{"formula": "TiMo4", "sg": "R-3m", "case": "(10-11) surface, 11.0 Å film", "xc": "rev-vdW-DF2", "average DOS within approximately ±0.2 eV of the Fermi level [states/eV per atom]": 0.871}
{"formula": "YAu2Ga2", "sg": "P4/nmm, tetragonal", "case": "(100)-oriented surface, 10.6 Å film", "xc": "HSE", "average DOS within approximately ±0.2 eV of the Fermi level [states/eV per atom]": 0.408}
{"formula": "NiCuAl3", "case": "(11-20)-oriented film, about 8 Å thick, with In for the outermost Al", "xc": "HSE", "remark": "doubtful", "average DOS within approximately ±0.2 eV of the Fermi level [states/eV per atom]": 0.416}
{"formula": "CaAuSb", "case": "(10-10) film, about 8 Å thick, with Hg for the outermost Au", "xc": "WC", "average DOS within approximately ±0.2 eV of the Fermi level [states/eV per atom]": 0.591}
{"formula": "Au2Sn", "sg": "I4/mmm, tetragonal", "case": "(101)-oriented surface, 13.6 Å film", "xc": "r²SCAN+SOC", "average DOS within approximately ±0.2 eV of the Fermi level [states/eV per atom]": 0.330}
{"formula": "Hf2TaSi2", "case": "(100)-oriented film, about 14 Å thick (on the ordered crystal's own axes)", "xc": "GGA-PBEsol", "average DOS within approximately ±0.2 eV of the Fermi level [states/eV per atom]": 0.701}
{"formula": "MgZr2Pt", "case": "(110)-oriented film, about 12 Å thick, with Ca for the outermost Mg", "xc": "GGA-PBEsol", "average DOS within approximately ±0.2 eV of the Fermi level [states/eV per atom]": 0.820}
{"formula": "TiTaB3", "sg": "Cmcm, orthorhombic", "case": "(001)-oriented surface, 10.7 Å film", "xc": "r²SCAN+SOC", "average DOS within approximately ±0.2 eV of the Fermi level [states/eV per atom]": 0.287}
{"formula": "La2PdCuO6", "case": "(11-20)-oriented film, about 8 Å thick, with Se for the outermost O", "xc": "PBEsol+U", "remark": "doubtful: a missing or small moment may come from starting with too little spin, or none", "average DOS within approximately ±0.2 eV of the Fermi level [states/eV per atom]": 0.438}
{"formula": "CuAl4", "sg": "R-3m, rhombohedral", "case": "(10-11)-oriented surface, 9.7 Å film", "xc": "HISS", "average DOS within approximately ±0.2 eV of the Fermi level [states/eV per atom]": 0.238}
{"formula": "TaNiGe", "sg": "Pnma, orthorhombic", "case": "(001)-oriented surface, 14.2 Å film", "xc": "TM", "average DOS within approximately ±0.2 eV of the Fermi level [states/eV per atom]": 0.763}
{"formula": "Sr2P", "sg": "R-3m, rhombohedral", "case": "(10-11)-oriented surface, 11.2 Å film", "xc": "r²SCAN+SOC", "average DOS within approximately ±0.2 eV of the Fermi level [states/eV per atom]": 0.449}
{"formula": "Zr2N", "sg": "I41/amd, tetragonal", "case": "(001)-oriented surface, 4.8 Å film", "xc": "MS1", "average DOS within approximately ±0.2 eV of the Fermi level [states/eV per atom]": 0.591}
{"formula": "TiAuAl", "sg": "I4mm, tetragonal", "case": "(110)-oriented surface, 6.2 Å film", "xc": "r²SCAN+rVV10", "average DOS within approximately ±0.2 eV of the Fermi level [states/eV per atom]": 0.812}
{"formula": "Pt4Cu3", "sg": "I4/mmm", "case": "(100) surface, 5.4 Å film", "xc": "HSE", "average DOS within approximately ±0.2 eV of the Fermi level [states/eV per atom]": 0.532}
{"formula": "CaGa3Al", "sg": "I4mm, tetragonal", "case": "(100)-oriented surface, 6.5 Å film", "xc": "HSE", "average DOS within approximately ±0.2 eV of the Fermi level [states/eV per atom]": 0.386}
{"formula": "YPd6Zn5", "case": "(010)-oriented film, about 12 Å thick ({110} on the underlying tetragonal axes), with Li for the outermost Pd", "xc": "r²SCAN", "average DOS within approximately ±0.2 eV of the Fermi level [states/eV per atom]": 0.426}
{"formula": "ordered Mg0.5Zn0.5Ag", "sg": "Fm-3m, cubic", "case": "(110)-oriented surface, 9.0 Å film", "xc": "r²SCAN+SOC", "average DOS within approximately ±0.2 eV of the Fermi level [states/eV per atom]": 0.323}
{"formula": "Co3Ga4", "sg": "R-3m, rhombohedral", "case": "(0001)-oriented surface, 12.8 Å film", "xc": "HSE", "average DOS within approximately ±0.2 eV of the Fermi level [states/eV per atom]": 0.442}
{"formula": "MgYTl", "case": "(10-10)-oriented film, about 13 Å thick, with In for the outermost Tl", "xc": "GGA-PBEsol", "average DOS within approximately ±0.2 eV of the Fermi level [states/eV per atom]": 0.683}
{"formula": "Ba2Au6Ge3", "sg": "P-62m, hexagonal", "case": "(10-10)-oriented surface, 20.5 Å film", "xc": "r²SCAN+SOC", "average DOS within approximately ±0.2 eV of the Fermi level [states/eV per atom]": 0.383}
{"formula": "SnTe3", "sg": "P4/nmm, tetragonal", "case": "(100)-oriented surface, 8.8 Å film", "xc": "DFT-LDA", "remark": "doubtful", "average DOS within approximately ±0.2 eV of the Fermi level [states/eV per atom]": 0.411}
{"formula": "Cr4N", "sg": "Fdd2, orthorhombic", "xc": "r²SCAN", "average DOS within approximately ±0.2 eV of the Fermi level [states/eV per atom]": 0.957}
{"formula": "CaNi2Ga2", "case": "(100)-oriented film, about 8 Å thick, with Sr for the outermost Ca", "xc": "HSE", "average DOS within approximately ±0.2 eV of the Fermi level [states/eV per atom]": 0.450}
{"formula": "LaSb (lanthanum antimonide)", "sg": "P4/mmm, tetragonal", "case": "(110)-oriented surface, 11.7 Å film", "xc": "DFT-LDA", "remark": "doubtful", "average DOS within approximately ±0.2 eV of the Fermi level [states/eV per atom]": 0.527}
{"formula": "SrCd2", "sg": "Imma", "xc": "GGA-PBEsol", "average DOS within approximately ±0.2 eV of the Fermi level [states/eV per atom]": 0.679}
{"formula": "Y5SnSe4", "sg": "I4/m", "case": "(100) surface, 18.3 Å film", "xc": "r²SCAN", "remark": "doubtful", "average DOS within approximately ±0.2 eV of the Fermi level [states/eV per atom]": 0.353}
{"formula": "RuCu5", "sg": "C2/m, monoclinic", "case": "(100)-oriented surface, 15.4 Å film", "xc": "HSE", "average DOS within approximately ±0.2 eV of the Fermi level [states/eV per atom]": 0.308}
{"formula": "YAu3", "sg": "Pmmn, orthorhombic", "case": "(001)-oriented surface, 5.1 Å film", "xc": "MVS", "average DOS within approximately ±0.2 eV of the Fermi level [states/eV per atom]": 0.386}
{"formula": "FeCoSi", "sg": "P-62m", "case": "(10-10) surface, 15.2 Å film", "xc": "HSE", "average DOS within approximately ±0.2 eV of the Fermi level [states/eV per atom]": 0.164, "electron spin polarization in an energy window around EF [%]": 53.19, "maximum site-projected spin moment [μB]": 3.135}
{"formula": "Ta3B2", "case": "(101)-oriented film, about 9 Å thick", "xc": "HSE", "average DOS within approximately ±0.2 eV of the Fermi level [states/eV per atom]": 0.333}
{"formula": "Sr2Pd2Al", "sg": "Fdd2, orthorhombic", "case": "(100)-oriented surface, 5.1 Å film", "xc": "GGA-PBEsol", "average DOS within approximately ±0.2 eV of the Fermi level [states/eV per atom]": 0.607}